First-principles data

Calculations on the etch step *RuO + *F → RuOF(g) (the Ru is an adatom, and takes F from the terrace) on Ru(0001) at a terrace loading of 1.0 F/nm² (1.01 nm² cell) with r²SCAN+rVV10 (remark: not checked against measurements; a higher saddle may lie on the way; the saddle may be that of another motion) yield a barrier height of 0.41 eV.